Simulation summary

According to MGGAC, the neutral point defect V_{N} (site 2 of 3) in anti-B-sesquioxide-type Mg₃N₂ in C2/m, monoclinic (periodic cell with 45 atoms) has a net spin moment of the cell of 1.006 μB and a largest spin moment on one atom of 0.062 μB.

According to hybrid DFT (HSE06), the point defect H_{O} (6-fold site) in Ca₆SnO₈ in Fm3̄m, cubic (1 in every 16 substituted) (remark: doubtful) has a net spin moment of the cell of 0.500 μB and a largest spin moment on one atom of 0.028 μB.

At the hybrid DFT (HSE06) level, the point defect Sb_{Cd} (next to 4 Te) in Cd₄STe₃ in Pmm2, orthorhombic (1 in every 16 substituted) (remark: doubtful) shows a net spin moment of the cell of 1 μB.

At the hybrid DFT (HSE06) level, the point defect Cr_{Fe} in B35 FeGe (1 in every 18 substituted) (remark: doubtful) shows a net spin moment of the cell of 42.8 μB.

According to DFT (r2SCAN), the neutral point defect V_{Br} (site 4 of 7) in CsBi₂Br₇ in P1̄, triclinic (periodic cell with 40 atoms) has a net spin moment of the cell of 1 μB and a largest spin moment on one atom of 0.251 μB.

According to HSE12, the point defect Mn_{Ta} (site 2 of 2) in 6R-TaSe₂ (1 in every 8 substituted) has a net spin moment of the cell of 5.286 μB and a largest spin moment on one atom of 4.191 μB.

At the optB88-vdW level, the neutral point defect Znᵢ in Cd₂Zn₄S₃Se₃ in P3m1, trigonal (periodic cell with 48 atoms) (remark: doubtful) shows a net spin moment of the cell of 0.000 μB.

According to DFT-PBEsol, the neutral point defect Pᵢ in K₂NaInP₂ in C2/c, monoclinic (periodic cell with 24 atoms) (remark: doubtful) has a net spin moment of the cell of 0.333 μB and a largest spin moment on one atom of 0.054 μB.

At the HLE16 level, the point defect Sn_{Al} in sodalite-type Ca₄Al₆O₁₃ (1 in every 12 substituted) shows a net spin moment of the cell of 0.999 μB and a largest spin moment on one atom of 0.339 μB.

According to DFT (r2SCAN), the neutral point defect V_{Sb} in NiSbO₂ in C222₁, orthorhombic (periodic cell with 32 atoms) has a net spin moment of the cell of 11 μB and a largest spin moment on one atom of 1.522 μB.

At the DFT-PBEsol level, the point defect Bi_{Tc} in SrTcO₃ in C2/m, monoclinic (1 in every 6 substituted) (remark: doubtful: two programs disagree under PBEsol) shows a net spin moment of the cell of 2 μB and a largest spin moment on one atom of 0.881 μB.

At the TASK level, the point defect As_{O} (4-fold site) in KSbP₂O₈ in R3̄, rhombohedral (1 in every 32 substituted) shows a net spin moment of the cell of 1 μB and a largest spin moment on one atom of 0.424 μB.